First-principles data

crystal	space group	case	functional	remark	result
amorphous In2O3	-	reaction In-O + H2 → In-H + H-O of one molecule with one In-O bond, at one 2.05 Å bond picked for a low product, with the attacked In bonded to 5 O, and the leaving O to 3 In at angles of 100° and 141° to the bond	transition-state theory on r2SCAN+rVV10	not checked against measurements; a learned potential made the glass; reducing the cations instead may be far more favourable; the attacked bond doesn't fully break; no tunnelling or back reaction	common logarithm of the preexponential factor A in s⁻¹ (T = 25 °C, zero-point contribution included) 14.5; common logarithm of the preexponential factor A in s⁻¹ (T = 400 °C, zero-point contribution included) 13.6; common logarithm of the preexponential factor A in s⁻¹ (T = 900 °C, zero-point contribution included) 13.3
AlCpCl2 adsorbed on Al-terminated Ni2Al3(10-11)	-	-	detailed balance with unit sticking on RPBE//rev-vdW-DF2	the same calculation in rev-vdW-DF2 missed its lab check on binding energies	base-10 logarithm of the desorption rate constant in s⁻¹ at 200 °C 1.8; base-10 logarithm of the desorption rate constant in s⁻¹ at 300 °C 4.3; base-10 logarithm of the desorption rate constant in s⁻¹ at 400 °C 6.1
monoclinic ZrO2	P21/c	Si on Zr's site next to a vacancy of O, charge -1, spin 1/2, on the O site with 3 Zr at a mean 2.09 Å, about C1 symmetry	DD-PBE0 on HSE06 geometries	-	summed spin population Σρ(O) 0.25 electrons; summed spin population Σρ(Si) 0.48 electrons; summed spin population Σρ(Zr) 0.27 electrons
V_O + F near the interface of o-Hf$_{0.5}$Zr$_{0.5}$O$_2$(100) on amorphous Al$_2$O$_3$	-	0.7 Å into the amorphous Al2O3 from interface 1	HISS	one site in one model; a lower structure may be missing; not checked against measurements	binding energy (positive if bound) relative to a free F atom (Fermi level at the VBM of orthorhombic Hf0.5Zr0.5O2) 1.94 eV; binding energy (positive if bound) relative to a free F atom (Fermi level at mid-gap of orthorhombic Hf0.5Zr0.5O2) 5.17 eV
ZnTe	F-43m	Mg on Zn's site, neutral	HSE06 (partly with r2SCAN force constants) + T-matrix and Boltzmann transport	the same calculation in r2SCAN missed its lab check; the change in the bonds probably reaches beyond the atoms calculated	lattice thermal conductivity at 300 K for a defect concentration of 1 × 10¹⁷ cm⁻³ 17.9 W m-1 K-1; k$_L$ (300 K, defect conc. 1e18 cm⁻³) 17.9 W m-1 K-1; lattice thermal conductivity (LTC) with 1 × 10^19 defects/cm^3 at T = 300 K 17.7 W m-1 K-1; lattice thermal conductivity at 300 K for a defect concentration of 1 × 10²⁰ cm⁻³ 16.1 W m-1 K-1; k$_L$ (300 K, defect conc. 1e21 cm⁻³) 9.72 W m-1 K-1
a single Bi adatom on Mo(100)	-	-	transition-state theory on RPBE with PBEsol's prefactor	the same calculation in r2SCAN+rVV10 missed its lab check on barriers	rate constant k$_{hop}$(25 °C) per path, easiest direction 0.034 s⁻¹; rate constant k$_{hop}$(100 °C) per path, easiest direction 21 s⁻¹; rate constant k$_{hop}$(250 °C) per path, easiest direction 31000 s⁻¹; rate constant k$_{hop}$(400 °C) per path, easiest direction 1.8e+06 s⁻¹
cubic indium phosphide	F$\bar{4}$3m, cubic	P$_\text{In}$ center, net spin 0 μB at charge +2 and 1 μB at charge +1	DD-r2SCAN	-	transition level ε(2+/+) measured from the VBM 0.95 eV; transition level ε(2+/+) measured down from the CBM 0.53 eV
transition state in the aqueous cleavage of the B-O bond of [BF3-OSiH3]⁻ (a cluster model of borosilicate glass) by acid hydrolysis with H3O⁺	-	3 further explicit waters, etchant at 1 mol/L, direct path with no adduct; at this point: B-O forms, B-O breaks and H transfer	ωB97M-V/SMD//B3LYP-D4	-	bond order (Wiberg) of the B–O linkage to the departing fragment 0.11; charge of the central B in Knizia's intrinsic atomic orbital scheme 1.15 e; leaving O atom charge (IAO) -0.90 e; Wiberg bond index (WBI) for the incipient B–O bond 0.13